Simulation summary

According to PBEsol, a (10$\bar{1}$0) slab of HfCrP [No. 189] (t$_{film}$ = 22.7 Å) has a net magnetic moment of 0.12 μB per atom.

At the LDA level, the (100) surface of MgScZr [I4mm] (8.0 Å film) (remark: doubtful: it includes the strain energy of another functional's geometry) shows a surface energy of 1.69 J/m².

At the r2SCAN level, Ga4P3Bi [P-43m] shows a volume of 22.8 Å³ per atom.

According to TPSS, Cs$_4$PdPtTe$_4$ [No. 12] has a volume of 39.4 Å³ per atom.

At the r2SCAN+rVV10 level, Y$_4$IrSi$_7$ [No. 65] (near configuration) (remark: doubtful: it includes the strain energy of another functional's geometry) shows an interaction energy of the pair (negative for attraction) of 3.062 eV.

According to r2SCAN, a (110) slab of Ba$_3$Pd$_2$Ge$_4$ [No. 12] (t$_{film}$ = 7.9 Å) has a work function of 3.04 eV.

According to r2SCAN, the (110) surface of Ti5WCo4 [P4/mmm] (4.3 Å film) (remark: doubtful) has a density of states within about 0.2 eV of the Fermi level of 0.910 states/eV per atom.

At the r2SCAN level, a Zr$_{Hf}$ center in HfTi$_5$N$_5$ [No. 12] (sublattice concentration 1/4) shows a density of states within about 0.4 eV of the Fermi level of 0.465 states/eV per atom.

According to HSE06, a (10$\bar{1}$0) slab of Mg$_2$Co$_3$Ga [No. 194] (t$_{film}$ = 4.2 Å) (remark: doubtful) has a work function of 3.24 eV.

At the r2SCAN+SOC level, Sc$_{15}$TaAg$_8$Zn$_8$ [No. 107] shows a density of states within about 0.4 eV of the Fermi level of 0.784 states/eV per atom.

At the r2SCAN+rVV10 level, a P$_{S}$ center (site 2 of 3) in SnPtS$_3$Te [No. 156] (sublattice concentration 1/12) shows a substitution energy of 0.72 eV.

According to HISS, FrLuS2 [R-3m] has a volume of 28.5 Å³ per atom.